First-principles data

According to BEEF-vdW on rescaled rev-vdW-DF2 geometries, the Al-terminated Al3Ti(110) slab with In substituted at one Al site 5.4 Å below the surface (remark: the same calculation in rev-vdW-DF2 missed its lab check on pure metals) has a substitution energy (In taken from gaseous InH3 minus 3/2 H2, Al returned to solid Al) of -1.07 eV. According to r2SCAN+rVV10, single Zn atom on a pristine graphene monolayer without a substrate (adsorbed state, relaxed) (remark: this method missed its lab check) has a distance from the sheet's mid-plane of 3.27 Å. According to r2SCAN+rVV10, polar orthorhombic (Pca21) ZrO2 with Bi on 12.5% of the cation sites and compensating vacancies on 3.12% of the O sites (cell and ions relaxed to zero stress, single Zr28Bi4O62 SQS cell) (remark: not checked against measurements) has a lattice constant a of 5.347 Å, a lattice constant b of 5.113 Å and a lattice constant c of 5.136 Å. At the LAK on r2SCAN geometries level, an O atom (bonded to 1 In, 1 Ga and 2 Zn; 3.64 Å from the defect) at an O vacancy (charge +2; the missing O was bonded to 2 Ga and 1 Zn; nearest metals Zn at 1.6 Å, Ga at 2.4 Å, Ga at 2.7 Å, Zn at 3.5 Å and Ga at 3.5 Å) in non-crystalline In–Ga–Zn oxide with [In]:[Ga]:[Zn] = 2:3:1 (remark: such values missed their lab check; a learned potential made the glass) shows a quadrupole coupling C_Q of ¹⁷O of -2.98 MHz. According to r2SCAN+rVV10, a T-phase (P42/nmc) Hf0.5Zr0.5O2 (110) film with 6 layers of metal ions and vacuum on both sides (orientation given in the axes of a 3.6 × 3.6 × 5.2 Å cell, Hf planes alternating with Zr planes, 2 H2O per surface, in-plane cell area 26 Å²) (remark: the same calculation in HSE06 missed its lab check; it may have no barrier to the lower form; sensitive to the arrangement of H; only metastable; the k-mesh can miss a band edge) has an ionisation energy (from the bulk band edge, mean of both faces) of 6.04 eV. According to PBEsol ΔSCF on r2SCAN+rVV10 geometries, a Cl atom (bonded to Hf, and to In of the surface) of intact adsorbed HfCl4 on bare non-crystalline InGaZnO4 (θ = 0.86 nm⁻²) (remark: its lab check passed, but had no case like this; one small patch, and a learned potential made the glass) has a core-level Cl 2p3/2 binding energy (from the vacuum level of the adsorbate-free surface, calibrated to one measured line) of 204.76 eV. According to DFT-HSE06, interstitial H in tetragonal BaTiO3 in P4mm (remark: the perfect host is probably unstable at 0 K) has a distance from the H atom to its nearest neighbour, O (charge +1) of 0.96 Å. According to PBE0-D3(BJ)/SMD//B3LYP-D4, the cleavage of the germanium–hydrogen bond by aqueous F⁻ in germanium modeled as a GeH(GeH3)2–H cluster (no further explicit waters, etchant at 1 mol/L, direct path with no adduct) (remark: this method missed its lab check; the change with temperature is unreliable; rough, as its top isn't a saddle; with so few waters the separated reactants lie too high, so the etchant seems too reactive; ωB97M-V's barriers for Ge and SiGe are far above those from measured etch rates) has a log10 of the Eyring rate per bond in s⁻¹ (80 °C, 1 mol/L of etchant) of -5.5.